DFT results

r2SCAN+rVV10 gives an unsupported (100) nanosheet comprising 6 cationic layers of m-ZrO2 (P21/c) (each surface carrying 1 added H2O per 28 Å²) (remark: not checked against measurements) an effective coordination number in cation layer 1 (counted from the surface, mean of both faces) of 5.9, an effective coordination number in cation layer 2 (counted from the surface, mean of both faces) of 6.7 and an effective coordination number in cation layer 3 (counted from the surface, mean of both faces) of 6.7.
r2SCAN+rVV10 predicts that an unsupported (-111) nanosheet comprising 5 cationic layers of m-Hf0.5Zr0.5O2 (P21/c) (interleaved Hf and Zr planes, each face modified by 1 replacement(s) of one O with 2 F per 44 Å² cell) (remark: not checked against measurements) has an effective coordination number in cation layer 1 (counted from the face with the higher vacuum level) of 6.2, an effective coordination number in cation layer 2 (counted from the face with the higher vacuum level) of 6.8, an effective coordination number in cation layer 3 (counted from the face with the higher vacuum level) of 6.7, an effective coordination number in cation layer 4 (counted from the face with the higher vacuum level) of 6.8 and an effective coordination number in cation layer 5 (counted from the face with the higher vacuum level) of 6.3.
r2SCAN+rVV10 predicts that an unsupported (100) nanosheet comprising 6 cationic layers of orthorhombic Pbcn-HfO2 (indexing cell: 4.9 × 5.7 × 5.2 Å, adsorbates: none) (remark: not checked against measurements) has an effective coordination number in cation layer 1 (counted from the surface, mean of both faces) of 4.7, an effective coordination number in cation layer 2 (counted from the surface, mean of both faces) of 5.9 and an effective coordination number in cation layer 3 (counted from the surface, mean of both faces) of 5.9.
r2SCAN+rVV10 gives an isolated slab of 6 cation layers cleaved from bulk rutile SnO2 (P42/mnm) along the (101) plane (bare slab subjected to a biaxial strain of -2%) (remark: not checked against measurements) an effective coordination number in cation layer 1 (counted from the surface, mean of both faces) of 4.9, an effective coordination number in cation layer 2 (counted from the surface, mean of both faces) of 5.9 and an effective coordination number in cation layer 3 (counted from the surface, mean of both faces) of 6.0.